First-principles data

Within r2SCAN meta-GGA, Au in an interstitial position (Auᵢ) in corundum (Al₂O₃) (total magnetic moment 0 μB for q = +5 and 1 μB for q = +4) (remark: the same atoms are lower as another defect; one charge is never the lowest (negative U); an unsure charge correction; one charge would lose its carrier to a band; the carrier changes its orbital on the way; from an extrapolated curve; such barriers missed their lab check, and real ones can be far lower) is found to have a Marcus barrier height for hole trapping at the defect with charge +4 of 0.60 eV.
Within r2SCAN meta-GGA, the Ge–vacancy complex (GeSi–VSi) in diamond cubic Si (total magnetic moment 1 μB for q = +1 and 0 μB for q = 0) (remark: the spin is unsure; a lower electronic state was found; from an extrapolated curve; such barriers missed their lab check, and real ones can be far lower) is found to have a Marcus barrier height for hole trapping at the defect with charge 0 of 0.03 eV.
Ir on a lattice site (IrGe) in diamond-cubic Ge (total magnetic moment 1 μB for q = 0 and 0 μB for q = -1) was studied in DD-r2SCAN (remark: the spin is unsure; the carrier changes its orbital on the way; such barriers missed their lab check, and real ones can be far lower), where its Marcus-theory energy barrier to electron capture, initial charge 0 equals 0.00 eV and its Marcus barrier height for hole trapping at the defect with charge -1 equals 0.22 eV.
Within HSE06 hybrid DFT, the La–vacancy complex (LaHf–VO) in baddeleyite-type HfO₂ (O site with 3 Hf ligands, mean bond length 2.08 Å, net spin moment 0 μB when the charge is +1 and 1 μB when it is 0) (remark: such barriers missed their lab check, and real ones can be far lower) is found to have a Marcus-theory energy barrier to electron capture, initial charge +1 of 0.05 eV.
Within HISS, a Ge-site vacancy (VGe) in zinc-blende Si₀.₅Ge₀.₅ (alloy with ordered site occupancy, spin-only moment 0 μ_B at charge state 0, 1 μ_B at charge state -1) (remark: the same atoms are lower as another defect; a lower electronic state was found; the spin is unsure; such barriers missed their lab check, and real ones can be far lower) is found to have a Marcus-theory energy barrier to electron capture, initial charge 0 of 0.27 eV and a Marcus barrier height for hole trapping at the defect with charge -1 of 0.24 eV.
Within r2SCAN meta-GGA, Ga on the P site (GaP) in zinc-blende InP (total magnetic moment 2 μB for q = +2 and 3 μB for q = +1) (remark: one charge is never the lowest (negative U); the same atoms are lower as another defect; the spin is unsure; one charge would lose its carrier to a band; from an extrapolated curve; such barriers missed their lab check, and real ones can be far lower) is found to have a Marcus-theory energy barrier to electron capture, initial charge +2 of 2.22 eV and a Marcus barrier height for hole trapping at the defect with charge +1 of 0.15 eV.
Within DD-r2SCAN, Sc on Ga's site next to a vacancy of Ga in wurtzite GaN (space group P63mc) (net spin 3 μB at charge 0 and 2 μB at charge -1) (remark: the spin is unsure; such barriers missed their lab check, and real ones can be far lower) is found to have a Marcus-theory energy barrier to electron capture, initial charge 0 of 0.92 eV.
Within DD-r2SCAN, an O-site vacancy (VO) in hexagonal La₂O₃ (space group P3̄m1) (O site type: 4 × La at mean 2.39 Å, spin polarization 0 μB at q = +2 and 1 μB at q = +1, metastable minimum used for q = +1) (remark: the host also self-traps holes; such barriers missed their lab check, and real ones can be far lower) is found to have a Marcus barrier height for hole trapping at the defect with charge +1 of 2.02 eV.
C on the O site (CO) in beta-Ga₂O₃ (O site with 3 Ga ligands, mean bond length 1.87 Å, net spin moment 0 μB when the charge is 0 and 1 μB when it is -1) was studied in HSE06 hybrid DFT (remark: one vibration describes it poorly; from an extrapolated curve; such barriers missed their lab check, and real ones can be far lower), where its Marcus-theory energy barrier to electron capture, initial charge 0 equals 0.32 eV.
Within HSE06 hybrid DFT, the Sn–H complex (Sn_Ga–Hᵢ) in InGaZnO₄ (indium gallium zinc oxide) (space group P2/m) (cation-ordered cell, M = 1 μB at charge +1, M = 0 μB at charge 0, metastable structure in charge state 0) (remark: one charge is never the lowest (negative U); the pair isn't bound at some charges; one vibration describes it poorly; from an extrapolated curve; such barriers missed their lab check, and real ones can be far lower) is found to have a Marcus-theory energy barrier to electron capture, initial charge +1 of 0.24 eV and a Marcus barrier height for hole trapping at the defect with charge 0 of 0.13 eV.
Within HSE06 hybrid DFT, Si on the N site (SiN) in wurtzite AlN (total magnetic moment 2 μB for q = +1 and 1 μB for q = 0) (remark: the carrier changes its orbital on the way; such barriers missed their lab check, and real ones can be far lower) is found to have a Marcus-theory energy barrier to electron capture, initial charge +1 of 2.13 eV and a Marcus barrier height for hole trapping at the defect with charge 0 of 0.72 eV.
Cd on the Si site (CdSi) in 4H-SiC (space group P6₃mc) (h configuration on the Si sublattice, M(q = 0) = 2 μ_B, M(q = -1) = 1 μ_B) was studied in HISS (remark: such barriers missed their lab check, and real ones can be far lower), where its Marcus barrier height for hole trapping at the defect with charge -1 equals 0.40 eV.
The As–vacancy complex (AsSi–VO) in alpha-quartz SiO₂ (total spin moment of 0 μB in the +1 charge state and 1 μB in the 0 charge state, with a metastable structure in the +1 charge state) was studied in HISS (remark: such barriers missed their lab check, and real ones can be far lower), where its Marcus barrier height for hole trapping at the defect with charge 0 equals 1.18 eV.